## monoclinic hafnium(IV) oxide (P2₁/c), point defect P_O, on the O site with 3 Hf neighbours at a mean 2.08 Å, net spin 0 μB at charge +5 and 1 μB at charge +4, in a metastable form at charge +4
HISS results
remark: it has rearranged away from the named sites; one charge is never the lowest (negative U); an unsure charge correction
ΔQ in the one-dimensional configuration coordinate diagram (+5/+4): 4.79 amu^½ Å
maximum displacement of any atom between the q = +5 and q = +4 geometries: 0.42 angstrom

## elemental silicon, point defect Sc_Si, net spin 0 μB at charge +1 and 1 μB at charge 0, in a metastable form at charge +1
DD-r²SCAN results
remark: one charge would lose its carrier to a band
ΔQ in the one-dimensional configuration coordinate diagram (+1/0): 5.37 amu^½ Å
maximum displacement of any atom between the q = +1 and q = 0 geometries: 0.59 angstrom

## gallium mononitride, V_Ga–F_N, net spin 1 μB at charge +2 and 2 μB at charge +1
DD-r²SCAN results
remark: the spin is unsure; may be a broken-symmetry spin state
ΔQ in the one-dimensional configuration coordinate diagram (+2/+1): 1.94 amu^½ Å
maximum displacement of any atom between the q = +2 and q = +1 geometries: 0.19 angstrom

## 4H-carborundum (P6₃mc), point defect Mg_Si, on the quasi-cubic site of Si, net spin 3 μB at charge +1 and 2 μB at charge 0
HISS results
ΔQ in the one-dimensional configuration coordinate diagram (+1/0): 0.86 amu^½ Å
maximum displacement of any atom between the q = +1 and q = 0 geometries: 0.06 angstrom

## α-quartz silicon(IV) oxide (P3₂21), V_O–S_O, net spin 1 μB at charge +1 and 0 μB at charge 0, in a metastable form at charge 0
DD-r²SCAN results
remark: one charge is never the lowest (negative U)
ΔQ in the one-dimensional configuration coordinate diagram (+1/0): 2.66 amu^½ Å
maximum displacement of any atom between the q = +1 and q = 0 geometries: 0.38 angstrom

## β-trisilicon tetranitride (P6₃/m), point defect Os_Si, net spin 1 μB at charge -1 and 0 μB at charge -2, in a metastable form at charge -1
hybrid DFT (HSE06) results
remark: one charge is never the lowest (negative U); the spin is unsure
ΔQ in the one-dimensional configuration coordinate diagram (-1/-2): 2.36 amu^½ Å
maximum displacement of any atom between the q = -1 and q = -2 geometries: 0.16 angstrom